First-principles data

zinc-blende boron phosphide in F-43m, cubic by rev-vdW-DF2 -> relative energy of a competing P63mc phase (this structure = 0) 0.013 eV/atom